DFT results

formula  case  theory  remark  lower limit of log10 of the uptake rate on Ru(0001) over that on SiO2 (250 °C)  lower limit of log10 of the uptake rate on Ru(0001) over that on SiO2 (350 °C)  upper limit of log10 of the uptake rate on Ru(0001) over that on SiO2 (250 °C)  upper limit of log10 of the uptake rate on Ru(0001) over that on SiO2 (350 °C)
bare Ru(0001) versus amorphous SiO2 with 4.1 OH per nm²  initial uptake of tricarbonyl(trimethylenemethane)ruthenium after the inhibitor trimethoxy(propyl)silane (100 Pa; a full layer wherever it stays), precursor at 10 Pa  transition-state theory on r2SCAN+rVV10 (no better than guessing on published processes)  this method missed its lab check on sticking probabilities; first steps on ideal surfaces, not a film's selectivity; one patch of a glass that a learned potential made; the limits are for a further step that takes 1 s or no time; the reference surface relaxed to a lower form; the slab has a lower form; this approach missed its lab check on selectivity; uptake on Ru(0001) may be too high  1.1  1.0  2.6  4.3